We ran HSE06 ΔSCF on r2SCAN+rVV10 geometries on a surface Ga atom (bonded to 3 O, and to N of the adsorbate; level with the adsorbate-free surface's top heavy atom; one of 2 alike) beside the adsorbed product of the step Hf(NMe2)4 → Hf(NMe2)3* + NMe2* on adsorbate-free β-Ga2O3(010) (coverage = 0.73/nm2) (remark: its lab check passed, but had no case like this; the surface is metastable, as it has a lower form; its calibration, in a metal, may not carry over; the product may have lower forms) and found that its binding energy Eb of the gallium 2p3/2 level with respect to the vacuum level of the surface without adsorbates (calibrated to one measured line) is 1122.83 eV.